First-principles data

Ti2S3 (R-3), +3% uniaxial strain along [11-20] by BEEF-vdW => computed band gap 0.00 eV
UNi2Si2 (P4/nmm) by MACE-MPA-0 (machine-learned potential) (remark: not the ground state) => elastic constant C44 80.03 GPa, Poisson's ratio (Hill average) 0.307, longitudinal speed of sound in a polycrystal 4.917 km/s, transverse speed of sound in a polycrystal 2.595 km/s, elastic Debye temperature 351.1 K